With r2SCAN+rVV10, we obtain for the etch step (*Si)2(*SiH)Si(CH3) + HCl(g) → (*Si)2SiCl(CH3) + *SiH2 (HCl breaking the Si-Si dimer bond) on H-terminated Si(100)-(2×1) (one H per dimer atom) (cell area 1.18 nm²) a change in outward dipole moment per cell from the initial surface to the transition state of -0.47 e Å, a Hirshfeld (stockholder) charge of the reacting chlorine atom in the activated complex of -0.24 e, a Hirshfeld (stockholder) charge of the reacting hydrogen atom in the activated complex of -0.03 e and an outward supercell dipole with surface-bound products minus that of the starting surface of -0.10 e Å.